First-principles data

Crystal & Symmetry & Case & Theory & Remark & Result \\
\hline
InGaZnO$_{4}$ & No. 10 & Al–vacancy complex ($\mathrm{Al_{Ga}}$–$\mathrm{V_{O}}$), Ga and Zn ordered in rows, charge 0, on the O site with 2 Ga at 1.88 to 2.15 Å and 2 Zn at 1.97 Å, atom: O with 1 Al at 1.76 Å, 2 Zn at 2.00 to 2.01 Å and 1 Ga at 2.23 Å, 1.8 Å from the defect & HSE06 ΔSCF on r2SCAN geometries & such values missed their lab check & core-level O 1s binding-energy shift (relative to the same site in the perfect crystal) -0.05 eV; core-level O 1s binding-energy shift (relative to the mean over O's sites in the perfect crystal) 0.02 eV \\
the reaction MoF* → Mo* + F* on Mo(321) precovered with 5.4 F per nm² & - & 1.11 nm² cell & r2SCAN+rVV10//rev-vdW-DF2 & the same calculation in rev-vdW-DF2 missed its lab check on clean surfaces' barriers; the layer rearranges into a higher form than its reference, and a lower one may exist & activation barrier from the adsorbed reactant 0.60 eV \\
free-standing (001) slab of tetragonal (P42/nmc) HfO$_{2}$ with 4 cation layers & - & hkl for a 3.6 × 3.6 × 5.2 Å cell, adsorbate-free, in-plane cell optimized, areas quoted as cleaved & r2SCAN+rVV10 & not checked against measurements; the film left that phase as it relaxed, and what it became depends on the search & effective coordination number in cation layer 1 (counted from the surface, mean of both faces) 5.2; effective coordination number in cation layer 2 (counted from the surface, mean of both faces) 6.3 \\
isolated K⁰–Ga⁰ atom pair & - & lowest electronic state found, relative to the separated-atom limit & scalar-relativistic Hartree-Fock & not checked against measurements & interaction energy (0.5 Å apart) 1128.7 eV; interaction energy (0.6 Å apart) 603.3 eV; interaction energy (0.7 Å apart) 350.8 eV; interaction energy (0.8 Å apart) 220.6 eV; interaction energy (0.9 Å apart) 146.2 eV; interaction energy (1 Å apart) 99.43 eV \\
H-transfer step from adsorbed AlHCl₂ to the Ru(0001) surface, AlHCl₂* → AlCl₂* + H* & - & - & RPBE//rev-vdW-DF2 & - & activation barrier from the adsorbed reactant 0.08 eV; energy of the transition state relative to the gas-phase reactant -1.95 eV \\
substitutional Cl on Si sites at the Σ11 (113)[1$\bar{1}$0] symmetric tilt grain boundary of fluorite-type CoSi$_{2}$ & - & Γ = 1/0.94 atoms/nm² & r2SCAN meta-GGA & not checked against measurements; may not be fully relaxed; the host has moments that may be an artifact; the fracture surfaces are metastable & Rice-Wang change in the work of separation per solute atom (negative if embrittling) (solute left where the cleavage finds it) -3.41 eV; change in the work of separation per area (solute left where the cleavage finds it) -0.58 J/m²; free-surface segregation energy from a substitutional site in bulk CoSi2 (negative if bound) (solute left where the cleavage finds it) -4.66 eV \\
hydroxylated monoclinic ZrO2(-111), with 4.5 bridging OH per nm² & - & C atom (in C9H17N2Zr; bonded to 3 H and N; one of 4 alike) of the adsorbed product of the step O-H* + ZrCp(NMe2)3 → O-Zr(C5H5)(NMe2)2* + HNMe2, coverage 0.75 per nm² & PBEsol ΔSCF on r2SCAN+rVV10 geometries & not checked against measurements; the product may have lower forms & core-level C 1s binding-energy shift (relative to C bonded to 3 H and N in gaseous ZrCp(NMe2)3) -0.90 eV \\
additional N atom in a-MoN & - & not ZPE-corrected, lowest-energy site of one cell, surrounding Mo atoms at 2.02, 2.04, 2.09 and 2.13 Å & RPBE on rescaled r2SCAN geometries & not checked against measurements; a learned potential made the glass & solution energy at the most stable site (per atom, from N2 gas) 0.10 eV \\
2H-MoS$_{2}$ & - & Co interstitial defect ($\mathrm{Co_{i}}$) & r2SCAN+rVV10 with HSE06 band edges & a lower state may be missing; less sure for a partly filled d or f shell & transition level above valence band (+1/0) 0.61 eV; transition level below conduction band (+1/0) 0.87 eV; transition level above valence band (0/-1) 0.87 eV; transition level below conduction band (0/-1) 0.61 eV \\
a-BN with sp² hybridization & - & reaction B-N + NH3 → B-NH2 + H-N of one molecule with one B-N bond, one scissile bond of 1.48 Å selected for a low-lying transition state, with 3 N around the target B and 3 B around the leaving N, whose other bonds are at 102° and 143° to it & PBE0-D3(BJ) on r2SCAN+rVV10 geometries & the same calculation in r2SCAN+rVV10 missed its lab check on reaction energies; the glass is a bond-switching model; other bonds change too & reaction energy (from the free gas and the empty glass, negative if favourable) -2.63 eV \\
antipolar orthorhombic (Pbca) Hf0.5Zr0.5O2 with Ga on 6.25% of the cation sites and compensating vacancies on 1.56% of the O sites & - & clamped to the polar phase's (111) plane at +2% biaxial strain, in its own lowest orientation, one quasi-random Hf15Zr15Ga2O63 cell & r2SCAN+rVV10 & - & effective coordination number of Ga 4.7; mean bond length of Ga 1.966 Å; effective coordination number of Hf 6.8; mean bond length of Hf 2.144 Å; effective coordination number of Zr 6.6; mean bond length of Zr 2.152 Å \\
(101)-oriented alpha-cristobalite SiO$_{2}$ with 4.9 Q3 Si-OH surface sites per nm² & - & band of the antisymmetric Ru-C stretch of CH bonded to two C and Ru (mixed with the skeletal bend at CH bonded to two C and Ru; one mode per cell) at the reacting site after the step O-H* + Ru(EtCp)(dmpd) → O-Ru(EtCp)* + Hdmpd (dmpd = 2,4-dimethylpentadienyl), A$_{cell}$ = 1.6 nm² & r2SCAN+rVV10 & the product may have lower forms & mean length of the stretching bonds 2.095 Å; Cartesian force constant between the bond's two atoms (along the bond) 9.5 eV/Å²; share of the named motion in the band 51 % \\
Si & - & vacancy–H complex ($\mathrm{V_{Si}}$–$\mathrm{H_{i}}$), charge 0, spin 1/2, about Cs symmetry, nucleus: Si with 3 Si at 2.34 Å, with the most spin & PBEsol on HSE06 geometries & the isotropic part lacks core polarization & isotropic ²⁹Si hyperfine coupling a -226 MHz; axial ²⁹Si hyperfine coupling b (A∥ = a + 2b) -44.7 MHz \\
hydroxylated α-Al$_{2}$O$_{3}$(0001) surface with 15.3 bridging OH groups per nm² & - & band of the bend of OH bonded to two Al (the highest in wavenumber of 3 such; 8 modes per cell) at the reacting site before the step O-H* + HfI4 → O-HfI3* + HI, A$_{cell}$ = 1.4 nm² & r2SCAN+rVV10 & such values missed their lab check in r2SCAN+rVV10 & harmonic wavenumber of the band's lowest mode 876 cm-1; harmonic wavenumber of the band's highest mode 973 cm-1; harmonic wavenumber (as seen by a field normal to the surface) 942 cm-1; harmonic wavenumber (as seen by a field parallel to the surface) 922 cm-1 \\
the aqueous cleavage of the Si-Cl bond of SiCl2(OH)-Cl by water (helped by HF) & - & 3 further explicit waters, etchant at 1 mol/L, an alternative to the lowest path found, associative path & ωB97M-V/SMD//B3LYP-D4 & this method missed its lab check & Gibbs energy barrier at 25 °C (largest rise from the reactants or any minimum reached first) 58.5 kJ/mol \\
gas-phase reaction HfCp2Cl2 + Si(OH)(NH2)3 → Hf(OSi(NH2)3)Cp2Cl + HCl & - & second reactant: a molecular model of a silanol on nitride; surface modeled: silicon nitride & ωB97X-D3(BJ) & - & Hf-O distance (new bond in the first product) 1.95 Å; Hf-O Mayer bond order (new bond in the first product) 1.01; Hirshfeld charge on the Hf in the first product 0.59 e; H-Cl distance (new bond in the second product) 1.28 Å; H-Cl Mayer bond order (new bond in the second product) 0.99 \\
nitrogen incorporated in place of oxygen in an amorphous In-Zn-O network (In-to-Zn ratio of 5 to 1) & - & charge q = 0, N bound to two Zn atoms at 1.88 and 1.91 Å and one In atom at 2.07 Å & r2SCAN meta-GGA & a learned potential made the glass & Bader charge of that N -1.12 e \\
the reaction Br2* → 2 Br* on Al-terminated γ-TiAl(110) & - & - & harmonic transition-state theory on rev-vdW-DF2 & this method missed its lab check on barriers; no saddle, as the path falls straight to the products; a reactant or product has no intact minimum & log10 of the backward rate constant in s⁻¹ (300 °C, per site at unit coverages) 5.5 \\
isolated W adatom on Cu(110) & - & - & r2SCAN+rVV10 & the adatom is metastable, as it's lower once it enters or rearranges the surface; functionals disagree on its spin & energy change on exchange with a surface atom -0.861 eV \\
beta-Si$_{3}$N$_{4}$ & - & B–O complex ($\mathrm{B_{Si}}$–$\mathrm{O_{N}}$), energetically preferred configuration in each charge state & HSE06 hybrid DFT & the pair may not be bound; its two charges lie on unlike sites or axes; not checked against measurements & transition level above valence band (0/-2) 5.07 eV; pressure coefficient of the transition level's height above the valence band (0/-2) -2 meV/GPa; pressure coefficient of the transition level's depth below the conduction band (0/-2) 16 meV/GPa \\
B3-type Al$_{0.75}$Sc$_{0.25}$N with cation-site occupancies of 2.08% Ca and 2.08% Hf & - & no applied stress, one SQS realization with cell contents Al$_{34}$Sc$_{12}$HfCaN$_{48}$ & HSE06 on r2SCAN+rVV10 geometries & this method missed its lab check & theoretical band gap (counting any defect levels) 3.5 eV \\
HF-induced Si–C bond rupture in Si(CH$_{2}$SiH$_{3}$)$_{2}$(OH)-CH$_{2}$SiH$_{3}$ (a molecular model of SiC or SiCO) in aqueous media & - & extra explicit H2O: 3, etchant: 1 mol/L, mechanism: dissociative & PBE0-D3(BJ)/SMD//B3LYP-D4 & this method missed its lab check; no saddle was found, so a constrained structure stands in for it; in ωB97M-V/SMD it lies below a neighboring minimum, so is no barrier from that side & Gibbs energy of the second transition state relative to the separated reactants (Si-C breaks and H transfer, 25 °C) 134.5 kJ/mol \\
wurtzite AlN containing 4.17 at.% boron relative to total cations & - & (0001) epitaxial film, biaxial strain of -1%, alloy modelled by one Al$_{46}$B$_{2}$N$_{48}$ SQS, spatially uniform P reversal passing through hexagonal BN-like layers & r2SCAN meta-GGA & not checked against measurements & switching barrier 499.2 meV per formula unit; energy of the reversed state relative to the start, with the dopants left in place 0.0 meV per formula unit \\
SiO$_{2}$ on the polar planes of SiC (4H polytype) & - & O atom (bonded to 2 Si at 1.61 to 1.67 Å with an angle of 118°; 1.7 Å from the defect's centre; 3.0 Å into the amorphous SiO2 from the interface at the Si face (0001) of 4H-SiC) at a Si dangling bond (backed by three O) (charge 0; spin moment 1 μB; 4.6 Å into the amorphous SiO2 from the interface at the Si face (0001) of 4H-SiC) in a stack & PBEsol ΔSCF on HSE06 geometries & atoms' shifts narrowly missed their lab check; one small model of the interface & initial-state part of the O 1s shift (relative to the mean line inside the amorphous SiO2 without the defect) 0.09 eV; final-state (screening) part of the O 1s shift (relative to the mean line inside the amorphous SiO2 without the defect) -0.43 eV \\
the gas-phase dissociation Al(vinyl)⁺ → Al + C2H3⁺ & - & - & ωB97M-V//ωB97X-D3(BJ) & not checked against measurements & dissociation energy at 0 K 4.14 eV \\
GeO$_{2}$(110) (rutile, fluorinated, 5.6 terminal F nm⁻² + 5.6 bridging F nm⁻²) & - & surface F atom (bonded to 2 Ge; 0.7 Å below the surface's top heavy atom; one of 6 alike) & HSE06 ΔSCF on r2SCAN+rVV10 geometries & its lab check passed, but had no case like this & core-level F 1s binding energy (from the vacuum level, calibrated to one measured line) 693.96 eV \\
amorphous In-Zn-O with In:Zn = 1:3 & - & O atom (neighbours Zn at 1.96 Å (which has 4 O), Zn at 2.02 Å (4 O), Zn at 2.03 Å (4 O), In at 2.13 Å (5 O)), pristine, quenched model 1, 1 eV broadening, energies calibrated against the measured ZnO peak & r2SCAN with a full core hole & not checked against measurements; a learned potential made the glass & peak cross-section of the O K-edge absorption (1st of 3 peaks) 0.88 Mb; peak cross-section of the O K-edge absorption (2nd of 3 peaks) 0.85 Mb; peak cross-section of the O K-edge absorption (3rd of 3 peaks) 0.44 Mb \\
gaseous LaMe2 & - & name: dimethyllanthanum & B2GP-PLYP-D3(BJ)//ωB97X-D3(BJ) & not checked against measurements & vertical ionization energy 5.34 eV; adiabatic ionization energy 5.23 eV; vertical electron affinity 0.76 eV; adiabatic electron affinity 0.81 eV; anion vertical detachment energy 0.81 eV \\